Calculated properties

Compound; System; Method; Remark; ΔH_rxn(298 K) [eV]
the reaction W(CH3)6(g) + NH3(g) → W(s) + HCN(g) + 5 CH4(g); -; ωB97M-V with measured sublimation enthalpies; this method missed its lab check; -4.81
reaction MoI4(g) + 8 SiH3Cl(g) → MoSi2(s) + 4 SiCl2(g) + 2 SiI2(g) + 12 H2(g); -; ωB97M(2) with measured sublimation enthalpies and rev-vdW-DF2's formation energy of the solid; the same calculation in ωB97M-V missed its lab check; 4.70
reaction Ru(cymene)(chd)(g) + 5 CH3CH(CH3)OH(g) → Ru(s) + 5 CH3C(CH3)O(g) + 8 C2H4(g); chd: 1,3-cyclohexadiene, cymene: p-cymene; CCSD(T) with measured sublimation enthalpies; -; 6.08
Pt(PF3)4(g) + 4 O3(g) → Pt(s) + 4 POF3(g) + 4 O2(g); -; ωB97M(2) with measured sublimation enthalpies; the same calculation in ωB97M-V missed its lab check; -17.32
reaction Ti(N(CH3)2)3Cp(g) + SiH3CH3(g) → TiSi(s) + 3 CH3NCH2(g) + 5/2 C2H4(g) + CH4(g); -; CCSD(T) with measured sublimation enthalpies and rev-vdW-DF2's formation energy of the solid; -; 3.46
reaction NiCl2(g) + H2O(g) → Ni(s) + 1/2 O2(g) + 2 HCl(g); -; CCSD(T) with measured sublimation enthalpies; -; 1.33
the reaction Ti(N(CH3)2)4(g) + 2/3 Si3H8(g) → TiSi2(s) + 2 HN(CH3)2(g) + 2 CH3NCH2(g) + 8/3 H2(g); -; ωB97M-V with measured sublimation enthalpies and rev-vdW-DF2's formation energy of the solid; this method missed its lab check; 0.97
reaction Ir(MeCp)(chd)(g) + 9/2 CH3OH(g) → Ir(s) + 6 C2H4(g) + 9/2 HCHO(g); chd: 1,3-cyclohexadiene; ωB97M(2) with measured sublimation enthalpies; the same calculation in ωB97M-V missed its lab check; 6.27
reaction W(C6H6)2(g) + 2 SiH4(g) → WSi2(s) + 2 C6H6(g) + 4 H2(g), per W(C6H6)2 consumed; -; CCSD(T) with measured sublimation enthalpies and rev-vdW-DF2's formation energy of the solid; -; -3.77
Mo(C6H6)2(g) + 12 O2(g) → Mo(s) + 12 CO2(g) + 6 H2(g); -; ωB97M(2) with measured sublimation enthalpies; the same calculation in ωB97M-V missed its lab check; -51.08
reaction 1/2 [RhCl(PF3)2]2(g) + 1/3 AlH3(N(CH3)3)(g) → Rh(s) + 1/3 AlCl3(g) + 1/3 N(CH3)3(g) + 2 PF3(g) + 1/2 H2(g); -; ωB97M(2) with measured sublimation enthalpies; the same calculation in ωB97M-V missed its lab check; 0.20
5 TiCl4(g) + 16 SiH2Cl2(g) → Ti5Si3(s) + 13 SiCl4(g) + 16 H2(g); -; ωB97M-V with measured sublimation enthalpies and rev-vdW-DF2's formation energy of the solid; this method missed its lab check; -4.52